r2SCAN+rVV10 gives C5H12CuN2O4 (space group P-1) a net magnetic moment μ of 0.0 μ_B/atom.
r2SCAN meta-GGA predicts that Zn2Au4Pu3 (space group C2/m) has a net magnetic moment μ of 0.0 μ_B/atom.
r2SCAN meta-GGA predicts that GdScAu2Ge2 (space group P3m1) has a net magnetic moment μ of 0.0 μ_B/atom.
r2SCAN meta-GGA gives Au2Y6Se (space group P2_1/c) a net magnetic moment μ of 0.2 μ_B/atom.
r2SCAN+rVV10 gives NpTl2Br8 (space group C2/m) a net magnetic moment μ of 0.0 μ_B/atom.
r2SCAN+U predicts that Ta2NiO6 (space group P321) has a net magnetic moment μ of 0.1 μ_B/atom.
r2SCAN meta-GGA gives CsGdSe2O8 (space group P-3) a net magnetic moment μ of 0.6 μ_B/atom.
r2SCAN meta-GGA gives SnNbHf (space group I4mm) a net magnetic moment μ of 0.0 μ_B/atom.
r2SCAN meta-GGA gives NiFePaH6 (space group P-6m2) a net magnetic moment μ of 0.1 μ_B/atom.
r2SCAN meta-GGA gives FeCoRh6 (space group P4/mmm) a net magnetic moment μ of 1.0 μ_B/atom.
r2SCAN+U gives d-type CuKF3 a net magnetic moment μ of 0.0 μ_B/atom.
r2SCAN meta-GGA predicts that MnPd2Cu2Au (space group Pmc21) has a net magnetic moment μ of 0.0 μ_B/atom.
r2SCAN+rVV10 gives Y6RuBr10 (space group P-1) a net magnetic moment μ of 0.0 μ_B/atom.
r2SCAN meta-GGA predicts that PbCu4Se4O12Br2 (space group C2/c) has a net magnetic moment μ of 0.0 μ_B/atom.
r2SCAN+rVV10 gives Rb4Y3PaSe8 (space group R-3m) a net magnetic moment μ of 0.1 μ_B/atom.
r2SCAN meta-GGA gives MoCrGaC (space group P-6m2) a net magnetic moment μ of 0.5 μ_B/atom.
r2SCAN meta-GGA predicts that CaSr2Si2 (space group P4/mbm) has a net magnetic moment μ of 0.1 μ_B/atom.
r2SCAN meta-GGA gives MnTi2Ge2 (space group P4/mbm) a net magnetic moment μ of 0.4 μ_B/atom.
r2SCAN+U predicts that LiCaNp2O8 (space group Cm) has a net magnetic moment μ of 0.1 μ_B/atom.
r2SCAN meta-GGA predicts that Rb2PuTa3O12 (space group R-3m) has a net magnetic moment μ of 0.0 μ_B/atom.
r2SCAN+U+rVV10 gives CsGeVCl6 (space group P312) a net magnetic moment μ of 0.2 μ_B/atom.
r2SCAN meta-GGA gives HfFe2Si2 (space group I4/mmm) a net magnetic moment μ of 0.0 μ_B/atom.
r2SCAN+U+rVV10 gives CsTi(C2O4)2·5H2O (space group P21/m) a net magnetic moment μ of 0.0 μ_B/atom.
r2SCAN+rVV10 gives UCePo4 (space group Imm2) a net magnetic moment μ of 0.0 μ_B/atom.